Crystal & System & Theory & Remark & Result \\
\hline
Ta at the Σ7 (0001) twist GB in hcp Ru & 1 solute atom per 1.33 nm² & RPBE & only its sign in r2SCAN was checked against measurements & change in ideal work of separation per segregant atom, Rice-Wang thermodynamic model, segregant at its most favourable site on either fracture surface (negative if embrittling) -0.10 eV \\
phosphorus atom replacing iridium at the Σ3 [1$\bar{1}$0](111) symmetric tilt grain boundary in IrAl of CsCl type & 1 solute atom per 0.62 nm² & RPBE & not checked against measurements; the fracture surfaces are metastable & change in ideal work of separation per segregant atom, Rice-Wang thermodynamic model, segregant at its most favourable site on either fracture surface (negative if embrittling) -2.52 eV \\
Si at the coincidence interface of Cu(111) with bcc Ta(110) & 0.78 nm² of interface per solute atom, supercell with 14:10 surface cells, rotation angle 10.2°, in-plane strains in Ta of 3.1% and -2.7% & DFT-r2SCAN & this method missed its lab check; an idealized interface, with no sites tried inside the Ta; the conductor would break within itself first & Rice-Wang ΔW$_{sep}$ per solute, solute retained on the cleaved Ta surface (< 0 embrittling) 0.00 eV; change in work of separation per unit area (solute on the Ta fracture surface) 0.00 J/m² \\
F at the Σ11 (113)[1-10] symmetric tilt grain boundary in fcc Rh & one solute atom per 0.84 nm² & DFT-r2SCAN & only its sign was checked against measurements & Rice-Wang change in work of separation per solute atom, solute left in its as-cleaved position (negative if embrittling) -2.52 eV; change in ideal work of separation per area, solute remaining where cleavage leaves it -0.48 J/m² \\
Al$_{3}$Sc (L12, Cu3Au structure type), Σ5 (310)[001] symmetric tilt GB, Cu on Sc site & 1 solute atom per 1.06 nm² & DFT-PBEsol & not checked against measurements & Rice-Wang change in work of separation per solute atom, solute left in its as-cleaved position (negative if embrittling) -0.14 eV \\
thorium at the coincidence interface joining Ir(111) to a graphene bilayer & one solute in every 0.83 nm², 13:16 surface cells coincident, 13.9° twist, graphene lattice strained by -0.5% and -0.5% & rev-vdW-DF2 & the same calculation in r2SCAN missed its lab check; an idealized interface, with no sites tried inside the graphene & change in work of separation per solute atom (Rice-Wang model, solute left on the graphene surface, negative for embrittlement) 8.06 eV \\
Mn substitution for Al at the (112)[1$\bar{1}$0] symmetric tilt GB in CuAl$_{2}$ (θ phase) & 1 solute atom per 0.83 nm² & RPBE & not checked against measurements; the fracture surfaces are metastable & change in ideal work of separation per segregant atom, Rice-Wang thermodynamic model, segregant at its most favourable site on either fracture surface (negative if embrittling) 0.31 eV \\
Ag substituting for Si at the (110) twin boundary in MnP-type NiSi & one solute atom per 0.68 nm² & DFT-r2SCAN & not checked against measurements; the fracture surfaces are metastable & Rice-Wang change in work of separation per solute atom, solute left in its as-cleaved position (negative if embrittling) -0.39 eV; change in ideal work of separation per area, solute remaining where cleavage leaves it -0.09 J/m²; as-cleaved fracture-surface segregation energy relative to substitutional solute in bulk NiSi (negative = attractive) -0.91 eV \\
Cu substituting for Rh at the Σ3 (111)[1-10] symmetric tilt grain boundary in CsCl-type RhAl & one solute atom per 0.61 nm² & DFT-PBEsol & not checked against measurements; the fracture surfaces are metastable & change in ideal work of separation per segregant atom, Rice-Wang thermodynamic model, segregant at its most favourable site on either fracture surface (negative if embrittling) -1.16 eV \\
O at the symmetric Σ17 [001] tilt grain boundary with (530) boundary plane in bcc Mo & 1 solute atom per 0.87 nm² & RPBE & only its sign in r2SCAN was checked against measurements & Rice-Wang change in work of separation per solute atom, solute left in its as-cleaved position (negative if embrittling) -2.13 eV \\
N in an interstice of the coincidence-type interphase boundary between (110)-oriented tetragonal MoSi$_{2}$ and (0001)-oriented, Ta-terminated WC-type TaN & Γ = 1/0.71 atoms/nm², 4:9 interface supercell, twisted by 0.1°, TaN lattice strained 2.8% and 2.5% & DFT-PBEsol & the same calculation in r2SCAN missed its lab check; an idealized interface, with no sites tried inside the TaN; the conductor would break within itself first & solute-induced change in the work of separation per solute atom in the Rice-Wang model, solute on the TaN side after fracture (negative = embrittling) -1.36 eV \\
Si on the Al sublattice at the Σ9 (221)[1$\bar{1}$0] symmetric tilt GB of CsCl-ordered RuAl & 1 solute atom per 0.80 nm² & RPBE & not checked against measurements & Rice-Wang change in work of separation per solute atom, solute left in its as-cleaved position (negative if embrittling) 0.23 eV \\